Simulation summary

According to DFT-PBEsol, LaSc2Zn (space group P4mm) has a bulk modulus of 52 GPa.